Formula	System	Functional	Remark	²⁹Si a<sub>iso</sub> [MHz]	²⁹Si dipolar hyperfine coupling T (A∥ = a<sub>iso</sub> + 2T) [MHz]
diamond cubic elemental silicon	Ta at an interstitial site (Ta<sub>i</sub>), charge 0, spin 1/2, about C3v symmetry, nucleus: Si with 4 Si at 2.34 to 2.35 Å, 4.53 Å from the atom with the most spin, mean of 3 alike	DD-PBE0 on HSE06 geometries	sensitive to the k-mesh; the isotropic part lacks core polarization	-18.0	-0.54